First-principles data

compound & space group & case & method & remark & result & lab value \\
\hline
La2CoO4 & I4/mmm & +2% biaxial strain in the (001) plane & SevenNet-l3i5 (machine-learned potential) & - & E(ε) − E(0) 5.867 meV/atom; direction-averaged in-plane stress σip (positive for tension) 3.435 GPa & - \\
AlGa3N2P2 & P3m1 & +1.6% biaxial strain in the (0001) plane & DFT (LDA) & - & N(EF) 0.104 states/eV per atom & - \\
InGaAlP₃ & P3m1, No. 156 & - & PET-MAD-S 1.6 (machine-learned potential) & - & mean atomic volume 22.1 A^3/atom & - \\
InAlPSb & R3m, No. 160 & - & DFT (LDA) & - & formation energy -0.24 eV/atom & - \\
Te₃Cl₂ & P2₁/c, No. 14 & - & HSE06@PBE & - & calculated minimum vertical band gap 1.889 eV & band gap = 1.35 eV (single crystal, electrical conductivity vs temperature) \\
Ta₂AlGe & Immm, No. 71 & - & DFT (PBEsol) & doubtful: it includes the strain energy of another functional's geometry & formation energy -0.13 eV/atom & - \\
SiO₂ & C2/c, No. 15 & -4.5% uniaxial strain along [010] & non-SCC DFTB (tight binding) & - & E(ε) − E(0) 3.518 meV/atom; uniaxial stress (tension positive) -1.820 GPa & - \\
Pb₂TiSnO₆ & Pmm2, No. 25 & +2% biaxial strain in the (100) plane, other dimensions held & DFT (PBEsol) & - & electron band mass 0.57 m0 & - \\